formula; space group; case; method; F RMS thermal displacement per Cartesian direction at 298 K from PBEsol [Å]
elpasolite BiCs2F6Na; Fm-3m; element: F; PBEsol, harmonic; 0.199